Simulation summary

| Compound | Symmetry | Case | Theory | Remark | Result |
|---|---|---|---|---|---|
| amorphous In-Zn-O with In:Zn = 1:2 | - | O atom (of a hydroxyl; neighbours Zn at 2.02 Å (which has 4 O), In at 2.15 Å (6 O), In at 2.26 Å (6 O); H at 1.003 Å; 1.0 Å from the defect) at interstitial H (charge +1; as a hydroxyl; nearest metals Zn at 2.2 Å, Zn at 2.5 Å, In at 2.6 Å, In at 2.6 Å and In at 2.8 Å) | r2SCAN with a full core hole | such values missed their lab check; a learned potential made the glass | chemical shift of the O K absorption edge onset vs. the same atom with the defect absent 2.10 eV; O K-edge absorption centroid shift relative to the same atom without the defect 0.98 eV |
| In-Ga-Zn oxide (amorphous, 2:1:3 metal atomic ratio) | - | Zn atom (bonded to 4 O; to 5 O without the defect; 2.43 Å from the defect) at interstitial H (charge -1; as a hydroxyl; nearest metals Zn at 2.4 Å, Zn at 2.5 Å, Ga at 2.5 Å, In at 2.8 Å and Ga at 3.0 Å) | DFT-r2SCAN | not checked against measurements; a learned potential made the glass; metals trap two of the electrons, and in HSE06 such forms are almost never as stable as charge +1; includes a lasting rearrangement of the glass; without the cell's charged background, about 0.2 eV higher per unit of positive charge; with the core hole its sign may differ | initial-state chemical shift of the Zn 1s binding energy from its mean in the defect-free film -0.30 eV; Zn 1s BE shift (initial state only, same atom, defective minus pristine) -0.07 eV |
| amorphous SiO2 with 4.1 F per nm² | - | etch step (*O)3SiF + Cl(g) → (*O)2SiClF + *O• (Cl• breaking the Si-O back bond, from the Si side), at a site where one Si atom starts bonded to F at 1.56, O at 1.61, O at 1.62, O at 1.63 Å, 1.45 nm² cell | r2SCAN+rVV10 | one patch of a glass that a learned potential made; one site of one small amorphous model; the surface is metastable, as it has a lower form; without the halogen atom's spin-orbit coupling | zero-point vibrational energy correction to the TS energy, with separated reactants as the zero of energy -0.02 eV; ΔZPE_ads (before reaction) 0.01 eV; zero-point correction to ΔE_r, infinitely separated reactants to product -0.02 eV |
| gallium(III) arsenide | - | B_Ga–H_i, charge +1, Cs symmetry, local vibrational mode: the 3rd highest of 6 | DFT-r2SCAN | the structure may be metastable in r2SCAN | ¹¹B→¹⁰B isotope shift of the harmonic frequency for the defect's B atom 23.8 1/cm |
| gaseous In(MeCp)Me2 | - | name: dimethyl(methylcyclopentadienyl)indium | G0W0@ωB97X-D3(BJ)//ωB97X-D3(BJ) | not checked against measurements | IE of occupied level 20, numbered from the top with degenerate levels merged 26.3 eV |
| hydroxylated α-Al2O3(0001), with 15.3 bridging OH per nm² | - | band of the symmetric Si-O stretch of O bonded to C and Si (the lower in wavenumber of 2 such; one mode per cell) at the reacting site after the step O-H* + SiPh(OMe)3 → O-SiPh(OMe)2* + MeOH, 1.4 nm² cell | DFT-PBEsol | not checked against measurements; the product may have lower forms; rough, from few k-points | total in-plane IR intensity per cell (both components added) 39 km/mol |
| dimerized (100) face of Si0.5Ge0.5, each dimer carrying OH on its silicon atom and H on its germanium atom, with the OH groups zigzagging from side to side along the row | - | Zr atom (in C11H24N3Zr; bonded to 3 N and 5 C, and to O of the surface) of reacted ZrCp(NMe2)3 (turned into C11H24N3Zr (with H from the slab, on O)), surface coverage 0.82 nm⁻² | PBEsol ΔSCF on r2SCAN+rVV10 geometries | its lab check passed, but had no case like this; one random arrangement of the alloy; its calibration, in a metal, may not carry over; other products may be lower; less sure, as electrons probably drifted into a level that the hole pulls down; less sure for a transition metal in a compound | Zr 3d5/2 binding energy (referenced to the vacuum level of the adsorbate-free surface, calibrated to one measured line) 184.83 eV |
| monoclinic hafnia | P21/c, monoclinic | Y_Hf–Zr_Hf, charge +1, spin 1, about C1 symmetry, nucleus: O with 3 Hf at 2.08 to 2.36 Å and 1 O at 2.27 Å, 2.67 Å from the atom with the most spin | DFT-HSE06 | - | site-projected net spin of p character (PAW sphere) 0.437 electrons |
| shorted metal-ferroelectric-metal structure of Pca2_1 Hf0.5Zr0.5O2(001) with Ti-terminated TiN(111) as top and bottom electrodes | - | 8 cation planes thick, ordered alloy, rock-salt TiN strained to fit the film, abrupt single-domain model, polarization counted from cubic fluorite, with V in place of all the outermost cations and 1/2 O added for each outermost cation at its top interface, polarized toward the top interface | PBEsol with a finer k-mesh on r2SCAN+rVV10 geometries | the same calculation in HSE06 missed its lab check; sensitive to spin | E_C − E_F at the interface that the polarisation points away from 0.87 eV; Φ_n (P pointing toward the interface) 1.66 eV; hole Schottky barrier height with polarization pointing away from the interface 3.19 eV; Φ_p (P pointing toward the interface) 2.40 eV |
| hydroxylated hexagonal La2O3(0001), with 10.0 OH per nm² | - | surface O atom (bonded to O and 3 La; 2.7 Å below the adsorbate-free surface's top heavy atom) beside reacted F2 (split into 2 × F (on La)), coverage 0.83 per nm² | r2SCAN ΔSCF on r2SCAN+rVV10 geometries | its lab check passed, but had no case like this; one of several forms of this termination; the surface is metastable, as it has a lower form; other products may be lower; a little less sure, as it converged slowly | O 1s binding energy (referenced to the vacuum level of the adsorbate-free surface, calibrated to one measured line) 535.01 eV |
| free-standing ZrO2 slab (parent phase: antipolar orthorhombic Pbca, orientation: (001), cation layers: 6) | - | hkl with respect to a = 10.1 Å, b = 5.3 Å, c = 5.1 Å, bare surfaces, 1 Al on Zr sites and 1 interstitial H per 53 Å² supercell, dopants in cation layer 2 from the surface | LDA on r2SCAN+rVV10 geometries | the same calculation in r2SCAN+rVV10 missed its lab check; includes a lasting rearrangement of the host; includes a lasting rearrangement of the host with the dopants in the middle; includes a rearrangement of a face with the dopants in the middle | energy of segregation from the centre of the film (negative if exothermic) -1.020 eV per Al |
| the reaction Ru(dmbd)(CO)3* → Ru(dmbd)(CO)2* + CO* on Ru(10-15) precovered with 1.2 dmbd per nm² | - | 1.69 nm² cell, dmbd: 2,3-dimethylbutadiene | optB88-vdW//rev-vdW-DF2 | the same calculation in rev-vdW-DF2 missed its lab check on clean surfaces' barriers; only an estimate, as no saddle converged | transition-state energy relative to the gas-phase reactant -3.96 eV |
| interstitial-type O defect near the boundary of non-crystalline HfO2 on non-crystalline InGa3Zn2O8 | - | 0.1 Å inward from interface 2 in amorphous HfO2, bonded to 1 In + 2 O at q = +2 and to 2 Ga + 1 In + 1 Zn at q = -2 | DFT-HSE06 | one site in one model; the glass itself may hold the carrier; the defect moves or rebonds away from this site; its depth differs with its charge; this method missed its lab check; includes rebonding | mass-weighted distortion ΔQ (+2/+1) 27.1 amu^½ Å |
| surface-fluorinated monoclinic ZrO2(-111) (F coverage: 18.0 atoms/nm²) | - | reaction Zr* + 4 F* + 3 HNMe2(g) → Zr vacancy + ZrF(NMe2)3(g) + 3 HF(g) at a top Zr atom (originally bonded to 6 F; already out on the surface, 6.4 Å from its lattice site), for a reconstructed variant of the surface, lateral cell area 1.33 nm² | RPBE//r2SCAN+rVV10 | r2SCAN+rVV10 missed its lab check on which materials etch; the last uptake includes an O atom's return to its site; the surface has many rebuilt forms, and lower ones may exist; the surface is metastable, as it has a lower form | overall reaction energy per removed atom 4.74 eV |
| clean Rh(111) | - | ordered monolayer of the thiol C11H24OS (R-SH → RS* + ½ H2, R = 11-hydroxyundecyl), 4.6 molecules per square nanometre, with 2 in the computational cell | rev-vdW-DF2 | not checked against measurements | energy change per molecule on reaction of the gas with the uncoated surface (negative if energy is released) -2.90 eV; SAM formation energy per area vs the unfunctionalized surface and gas-phase precursor (favorable when negative) -13.3 eV/nm²; work function of the unfunctionalized surface 5.46 eV |
| wurtzite GaN | P63mc | Ca on Ga's site next to Si on Ga's site, charge 0, C1 symmetry, local vibrational mode: the 8th highest of 9, in a phonon gap | DFT-r2SCAN | its lab check passed, but had no case like this | harmonic vibrational frequency shift on substituting ³⁰Si for the defect's ²⁸Si -5.7 1/cm |